When the Cu adatom on the Al-terminated (11-1) surface of C2/m CuAl (lowest-energy (1×1) reconstruction found, cell with β = 125°) is calculated with PBEsol + transition-state theory with r2SCAN vibrations (remark: the same calculation in r2SCAN missed its lab check on pure metals' adatoms; its lowest form is Cu on Al's site plus Al adatom; a lower form of the defect may exist; this form of the face wouldn't be stable in equilibrium; the path runs obliquely to this direction), the log10 of the defect diffusion coefficient along [1-10] in cm²/s at 300 °C is -8.1, the log10 of the surface-layer thickness–diffusivity product for mass transport (δD, cm^3 s^-1), 100 °C, along [1-10], at exact stoichiometry is -26.2, the log10 of the surface-layer thickness–diffusivity product for mass transport (δD, cm^3 s^-1), 300 °C, along [1-10], at exact stoichiometry is -20.7 and the log10 of the surface-layer thickness–diffusivity product for mass transport (δD, cm^3 s^-1), 400 °C, along [1-10], at exact stoichiometry is -19.1.
When P on Cu's site in Cu2O (Pn-3m) is calculated with G0W0 from r2SCAN + r2SCAN relaxation energies (remark: spin-orbit coupling matters here, and is left out; a doubtful quasiparticle; not converged with the cell's size; not checked against measurements), the transition level ε(+/2+) measured from the VBM is -0.18 eV.
We ran RPBE on a regular Si-O bond near the interface of Al2O3 on Si(001) (0.0 Å into the Si from interface 1, the upper (001) face of Si against Al2O3, total charge 0, reaction: Si-O + H2O → Si-OH + H-O) (remark: one path at one site in one model; the bonds that change differ from those named; not checked against measurements) and found that its ΔE‡ (forward) is 2.08 eV, its reverse energy barrier is 0.76 eV and its ΔE_rxn is 1.32 eV.
We ran transition-state theory on r2SCAN+rVV10 on the reaction Si-C + NH3 → Si-NH2 + H-C of one molecule with one Si-C bond in hydrogenated amorphous silicon carbonitride (a-SiCN:H, 39 at.% H, Si36N22C28H54 cell) (at a single typical bond 1.85 Å long, where the attacked Si has 1 Si–H, 1 Si–N and 2 Si–C bonds and the leaving C has 1 C–H and 3 C–Si bonds, the reacting one at 106°, 110° and 116° to the others) (remark: not checked against measurements; the glass is a bond-switching model; other bonds change too; no tunnelling or back reaction) and found that its log₁₀(k_0/s⁻¹) at 25 °C, with the zero-point term absorbed into the prefactor k_0 is 13.6, its log10(k/s⁻¹) at 400 °C, with the molecule already next to the bond is -11.9, its reaction rate per bond at 400 °C in equilibrium with a gas reservoir at 1 bar (log10 of the value in s⁻¹) is -16.3, its log₁₀(k_0/s⁻¹) at 400 °C, with the zero-point term absorbed into the prefactor k_0 is 12.3, its log10(k/s⁻¹) at 900 °C, with the molecule already next to the bond is -2.0 and its reaction rate per bond at 900 °C in equilibrium with a gas reservoir at 1 bar (log10 of the value in s⁻¹) is -7.0.
We ran PBE0-D3(BJ) on r2SCAN+rVV10 geometries on one Ar atom in compacted amorphous SiO2 (at one supercell's bottleneck, ringed by 9 Si and 9 O atoms and centred 1.99 Å from the nearest atom of the empty host, with a closest Ar–O contact of 2.54 Å) (remark: not checked against measurements; the glass is a bond-switching model) and found that its activation energy of permeability (peak of the lowest-barrier path across the glass, gas-phase reference) is 2.29 eV and its energy barrier for diffusion along the easiest path through the glass (highest point minus lowest-energy site) is 2.16 eV.
We ran r2SCAN meta-GGA on LiRh2Si2 (P4/mbm, no. 127) (at the r2SCAN equilibrium geometry) and found that its ⟨v_F⟩ is 7.08 ×10⁵ m/s.
We ran r2SCAN meta-GGA on a Ga atom (bonded to 5 O; 2.39 Å from the defect) at interstitial H (charge -1; as a hydroxyl; nearest metals Ga at 2.4 Å, Zn at 2.5 Å, In at 3.1 Å, Ga at 3.4 Å and Zn at 3.7 Å) in amorphous In-Ga-Zn oxide (In:Ga:Zn = 1:3:2) (remark: not checked against measurements; a learned potential made the glass; it may ionize in a larger cell; metals trap two of the electrons, and in HSE06 such forms are almost never as stable as charge +1; without the cell's charged background, about 0.2 eV higher per unit of positive charge; with the core hole its sign may differ) and found that its initial-state Ga 1s core-level binding energy shift relative to the Ga average in the defect-free film is -0.05 eV and its Ga 1s binding energy shift in the initial-state approximation, relative to the same atom without the defect is 0.09 eV.
When tetrakis(dimethylamido)hafnium adsorbed on a full inhibitor layer of acetic acid (bound by AcOH + NH2* → C2H3O2* + NH3; 4.3 per nm²), less one molecule per cell, on amorphous Si3N4 with 4.3×10¹⁴ cm⁻² NH2 and 4.3×10¹⁴ cm⁻² NH (lateral cell area: 1.16 nm²) is calculated with rev-vdW-DF2//r2SCAN+rVV10 (remark: not checked against measurements; one patch of a glass that a learned potential made; the slab has a lower form), the adsorption energy of the intact molecule, negative when bound is -0.94 eV.
When Si on Hf's site next to a vacancy of O in monoclinic HfO2 (P21/c) (charge +2, on the O site with 3 Hf at 2.04 to 2.14 Å and the O site with 4 Hf at 2.14 to 2.25 Å) is calculated with r2SCAN meta-GGA, the net atomic charge from Bader analysis for one Hf atom 2.9 Å from the center of the defect is 2.63 e, the net atomic charge from Bader analysis for one O atom 2.9 Å from the center of the defect is -1.32 e, the net atomic charge from Bader analysis for one O atom 3.0 Å from the center of the defect is -1.36 e, the net atomic charge from Bader analysis for one O atom 3.1 Å from the center of the defect is -1.36 e, the net atomic charge from Bader analysis for one Hf atom 3.2 Å from the center of the defect is 2.63 e and the net atomic charge from Bader analysis for one Hf atom 3.4 Å from the center of the defect is 2.61 e.
We ran r2SCAN+rVV10 with HSE06 band edges on a molybdenum interstitial in wurtzite cadmium(II) sulfide (P6_3mc, no. 186) (remark: a lower state may be missing; less sure for a partly filled d or f shell; a charge may not be stable) and found that its transition level ε(+/2+) measured from the VBM is 1.84 eV, its transition level ε(+/2+) measured down from the CBM is 0.39 eV, its transition level ε(0/+) measured from the VBM is 1.98 eV and its donor ionization energy (0/+) is 0.25 eV.
We ran LAK ΔSCF on r2SCAN geometries on a Ga atom (with a share of the trapped electrons; neighbours O at 1.86, 1.91 and 1.93 Å; nearest metal Zn at 2.54 Å; 1.45 Å from the defect) at an O vacancy (charge 0; the missing O was bonded to 1 In, 1 Ga and 2 Zn; nearest metals Ga at 1.5 Å, Zn at 1.5 Å, In at 2.2 Å, Zn at 2.5 Å and Zn at 3.6 Å) in a-InGaZnO4 (cooling rate 3 K/ps) (remark: not checked against measurements; a learned potential made the glass) and found that its Ga 2p core-level binding energy shift relative to the Ga average in the defect-free film is -0.53 eV.
We ran r2SCAN meta-GGA on an O atom (bonded to 1 In, 1 Ga and 1 Zn; 3.71 Å from the defect) at interstitial H (charge -1; as H on metal; nearest metals Zn at 1.6 Å, Zn at 1.9 Å, Zn at 2.6 Å, Zn at 2.8 Å and Zn at 2.9 Å) in amorphous In-Ga-Zn oxide (In:Ga:Zn = 1:1:4) (remark: such values missed their lab check; a learned potential made the glass; usually not the lowest form at this charge; includes a lasting rearrangement of the glass) and found that its C_Q(¹⁷O) is 4.57 MHz and its asymmetry parameter η of the electric field gradient tensor is 0.65.